DFT results

| Compound | Space group | Case | Method | net magnetization [μB/atom] |
|---|---|---|---|---|
| monoclinic NiLiI4 | P2/m | - | HSEsol | 0.17 |
| cubic CuPt6Cr | Fm-3m | external pressure of 2 GPa | r²SCAN | 0.36 |
| orthorhombic CrY2TeO8 | Cmmm | - | HSE | 0.17 |
| triclinic C4H24Cl2N8NiO8S4 | P-1 | - | revPBE0 | 0.04 |